{"compound": "tetragonal MgAs4 (101) covered by tetragonal MnPd (001)", "method": "r2SCAN+rVV10", "shortest distance across [Å]": 2.46, "interface dipole [eV]": 0.249}
{"compound": "P2/c ZnWO4(010) on R-3m SrCN2(11-20)", "method": "r2SCAN+rVV10 with HSE06 band edges", "valence offset (film less substrate) [eV]": -2.08, "conduction offset (film less substrate) [eV]": -2.14}
{"compound": "orthorhombic Ag2O3 (010) on cubic ZnTe (110)", "method": "r2SCAN+rVV10 with HSE06 band edges", "valence offset (film less substrate) [eV]": -1.22, "conduction offset (film less substrate) [eV]": -1.56}
{"compound": "2D heterostructure PdSe2/MoTe2", "method": "r2SCAN+rVV10", "binding energy [meV/Å²]": 16.2, "spacing [Å]": 3.50, "interface dipole [eV]": 0.112}
{"compound": "InAlAs (In content 50%)/InP on In0.9375Ga0.0625P(110)", "method": "HSE06 with spin–orbit coupling", "electron barrier from the first layer into the second [eV]": -0.226, "hole barrier from the first layer into the second [eV]": 0.172, "calculated first layer's gap [eV]": 1.46, "calculated second layer's gap [eV]": 1.40}
{"compound": "Hf on a ZnSe (110) substrate", "method": "r2SCAN with HSE06 band edges", "remark": "this method failed a lab check: a barrier's change between two contacts on one III–V crystal; this method failed a lab check: a barrier's change between two nitrides or other such compounds on Si or Ge", "electron barrier [eV]": 0.512, "hole barrier [eV]": 1.78}
{"compound": "tetragonal SnO2 (110) covered by orthorhombic Ag2GeS3 (100)", "method": "r2SCAN+rVV10", "work of separation [J/m²]": 0.443, "shortest distance across [Å]": 2.40, "interface dipole [eV]": -0.283}
{"compound": "rhombohedral RbPrSe2 (10-14) covered by hexagonal MoTe2 (0001)", "method": "r2SCAN+rVV10", "work of separation [J/m²]": 0.326, "shortest distance across [Å]": 3.69, "interface dipole [eV]": 0.255}
{"compound": "I4/mmm TiGa3(001) on I4/mmm Ba2SnO4(001)", "method": "r2SCAN+rVV10 with HSE06 band edges", "remark": "this method failed a lab check: a barrier's change between two metals on one substrate", "electron barrier [eV]": 0.664, "hole barrier [eV]": 3.76}
{"compound": "P63/mmc PtSb(10-10) on I41/a BaWO4(001)", "method": "r2SCAN+rVV10", "shortest distance across [Å]": 2.79, "interface dipole [eV]": 0.170}
{"compound": "Pm-3m SrMg(100) on Fm-3m CsF(100)", "method": "r2SCAN+rVV10", "shortest distance across [Å]": 2.04, "interface dipole [eV]": 3.29}
{"compound": "GaAsSb (Sb content 93.75%)/Al0.8125Ga0.1875As0.4375Sb0.5625 on GaSb(001)", "method": "HSE06 with spin–orbit coupling", "electron barrier from the first layer into the second [eV]": 0.252, "hole barrier from the first layer into the second [eV]": 0.483, "calculated first layer's gap [eV]": 0.500, "calculated second layer's gap [eV]": 1.24}